Calculated properties

We ran rev-vdW-DF2 on the dissociation of adsorbed SiFN(CH₃)₂ into adsorbed N(CH₃)₂ and SiF on the Si-terminated Mo₃Si(110) surface and found that its breaking N-Si bond distance at the TS is 2.79 angstrom, its rigid-slab imaginary frequency at the first-order saddle point, given as a positive number is 141 1/cm, its net adsorbate charge at the transition state from Bader analysis is -0.78 e and its ZPE difference between transition state and initial state is -0.06 eV.

We ran rev-vdW-DF2 on SiIN(CH₃)₂* → N(CH₃)₂* + SiI* on TiSi(210) (Si-term., b < c < a) and found that its breaking N-Si bond distance at the TS is 2.83 angstrom, its rigid-slab imaginary frequency at the first-order saddle point, given as a positive number is 89 1/cm, its net adsorbate charge at the transition state from Bader analysis is -0.76 e and its ZPE difference between transition state and initial state is -0.06 eV.

When the reaction SiH2N(C(CH3)(NCH(CH3)2))(CH(CH3)2)* → iPr-amd* + SiH2* on Co/Si-terminated CoSi(100) (iPr-amd: N,N'-diisopropylacetamidinate) is calculated with rev-vdW-DF2, the breaking N-Si bond distance at the TS is 2.33 angstrom, the rigid-slab imaginary frequency at the first-order saddle point, given as a positive number is 76 1/cm, the net adsorbate charge at the transition state from Bader analysis is -0.30 e and the ZPE difference between transition state and initial state is -0.05 eV.

When the reaction SiN(CH3)2* → N(CH3)2* + Si* on Si-terminated hexagonal MoSi2(10-11) is calculated with rev-vdW-DF2, the breaking N-Si bond distance at the TS is 2.47 angstrom, the rigid-slab imaginary frequency at the first-order saddle point, given as a positive number is 87 1/cm, the net adsorbate charge at the transition state from Bader analysis is -0.50 e and the ZPE difference between transition state and initial state is -0.02 eV.